Task: estimate the r²SCAN+rVV10 result for adsorbed TiCl$_{4}$ on hydroxylated alpha-Al$_{2}$O$_{3}$(0001), 15.3 bridging OH/nm² (molecular adsorption, coverage 0.73 nm⁻²) (remark: not checked against measurements).
Answer: adsorption energy (negative if bound) -1.30 eV

Task: estimate the rev-vdW-DF2//r²SCAN+rVV10 result for Si(OEt)4 adsorbed on β-Si3N4(0001) with 6.0 NH2 and 6.0 NH per nm² (molecular adsorption, coverage 0.67 nm⁻²) (remark: not checked against measurements).
Answer: adsorption energy (negative if bound) -0.73 eV

Task: estimate the vdW-DF2 result for SiH$_{3}$(NiPr$_{2}$) adsorbed at the bare (100) face of cubic TaN, distorted (molecular adsorption, coverage 0.65 nm⁻²) (remark: the same calculation in r2SCAN+rVV10 missed its lab check; the clean slab has a lower form in this method; the thin slab distorts; the surface is metastable, as it has a lower form; at best metastable, as a reacted form is lower in r2SCAN+rVV10).
Answer: adsorption energy (negative if bound) -0.81 eV

Q: What does HSE06-D3//r²SCAN+rVV10 give for hexafluorobutadiene adsorbed on α-cristobalite SiO2(101) with 4.9 single silanols per nm² (coverage 0.61 per nm², intact) (remark: the same calculation in r2SCAN+rVV10 missed its lab check)?
A: The adsorption energy (negative if bound) is -0.46 eV.